Simulation summary

Task: estimate the PBEsol result for Sr2Zn3O5(010) surface in Immm (film thickness 4.2 Å).
Answer: electron affinity χ 3.1 eV

Q: What does r2SCAN+D3(BJ)-ATM give for a freestanding sheet of BiSb2GaTe6 in Cm (number of layers: 2) (remark: doubtful)?
A: The electron affinity χ is 4.4 eV.

Q: What does LDA give for In2PSb(010) surface in Cm (film thickness 10.9 Å)?
A: The electron affinity χ is 4.2 eV.

Task: estimate the rev-vdW-DF2 result for a freestanding sheet of SbSeO in C2 (number of layers: 4).
Answer: electron affinity χ 4.1 eV

Task: estimate the r2SCAN result for NaAgN2O4(100) surface in Fdd2 (film thickness 7.7 Å).
Answer: electron affinity χ 3.4 eV

Task: estimate the PBEsol result for NaNdSe2(11-20) surface in R-3m (film thickness 4.2 Å).
Answer: electron affinity χ 4.2 eV

Task: estimate the HSE12s result for a freestanding sheet of Sb2SeTe2 in P2_1/m (layer count 1).
Answer: electron affinity χ 4.3 eV

Task: estimate the HSEsol+SOC result for the (110) surface of Cs2KInCl6 in Fm-3m (15.4 Å film).
Answer: electron affinity χ 2.8 eV

Q: What does PBEsol+D3(BJ) give for a (001) surface slab of CuBiO3 (~13 Å thick, indexed on the ordered crystal's axes)?
A: The electron affinity χ is 5.0 eV.

Task: estimate the GAM result for a neutral Ga vacancy in a sheet of GaAlSe3 (30-atom cell) (remark: doubtful).
Answer: electron affinity χ 5.2 eV

Q: What does PBEsol give for the (11-20) surface of ScInSe2 in R-3m (5.8 Å film)?
A: The electron affinity χ is 4.0 eV.

Q: What does HISS give for HNiOCl(11-20) surface in P6_3mc (film thickness 6.6 Å)?
A: The electron affinity χ is 3.2 eV.

Task: estimate the TM result for BeZnTe2(110) surface in I-42d (film thickness 10.3 Å).
Answer: electron affinity χ 3.5 eV

Q: What does HISS+SOC give for the (110) surface of cubic BaF2 in Fm-3m (8.7 Å film)?
A: The electron affinity χ is 0.5 eV.

Task: estimate the PBEsol result for a neutral carbon monovacancy (VC) (site 1 of 2) in a sheet of ZnB2C8N8 (19-site supercell) (remark: doubtful).
Answer: electron affinity χ 6.2 eV

Task: estimate the HSE06 result for GaAlBi2(110) surface in I-42d (film thickness 9.0 Å).
Answer: electron affinity χ 3.6 eV